Calculations on a wurtzite-type Al0.86Sc0.14N(0001) layer contacted on both sides by grounded WSi2(110) electrodes (8 cation planes thick, ordered alloy with zigzag chains of the rarer cation, tetragonal WSi2 strained to fit the film, abrupt single-domain model, at the interface that the polarization points away from) with r2SCAN+rVV10 (remark: not checked against measurements; the electrode is strained by up to 7.7%; an electrode reconstructed) yield a N_contacts/A for Al(film)–Si(electrode) of 1.6 per nm², a minimum distance between Al in the film and Si in the electrode of 2.67 Å, an average length of interfacial contacts between Al atoms of the film and Si atoms of the electrode of 2.67 Å, a N_contacts/A for Sc(film)–Si(electrode) of 1.6 per nm², a minimum distance between Sc in the film and Si in the electrode of 2.68 Å and an average length of interfacial contacts between Sc atoms of the film and Si atoms of the electrode of 2.68 Å.